DFT results

According to PBEsol, tetragonal MgCd₄O₅ in I4/m, no. 87 (-2% [100] uniaxial strain) has a volume of 12.3 Å³/atom.